Crystal; Symmetry; System; Functional; Remark; Result
Sc₄PSe₂S; P2/m; neutral Sc vacancy defect (next to 2 P, 1 S and 3 Se), 32-atom cell, from the pure elements; DFT (PBEsol); -; formation enthalpy 2.3 eV
La₂PdAgGe₂; P6̄m2; -; SevenNet-l3i5 (machine-learned potential); -; atomic volume 24 Å^3/atom
CsCl-type RuSi; Pm-3m; As substituting for Ru, 1 in 16; MACE-MPA-0 (machine-learned potential); -; energy of substitution 4.6 eV
LaRhPdGa₂; I4̄m2; -; optB88-vdW; -; electronic DOS in a window of about ±0.4 eV centered on the Fermi energy 0.648 states/eV per atom
SrCa₂Zn₂; C2/m; Na substituting for Sr, 1 in 5; r²SCAN+SOC; -; electronic DOS in a window of about ±0.4 eV centered on the Fermi energy 0.791 states/eV per atom
Sr3Zn2Al7; C2/m; -; HSE06 hybrid DFT; -; electronic DOS in a window of about ±0.4 eV centered on the Fermi energy 0.303 states/eV per atom
CsClF6; R-3; -; DFT (PBEsol); doubtful; reciprocal of the direction-averaged inverse hole effective mass 4.039 m_e
Cu₅AlP; P4/mmm; neutral interstitial H, 28-atom cell; HSE12s; -; electronic DOS in a window of about ±0.4 eV centered on the Fermi energy 0.207 states/eV per atom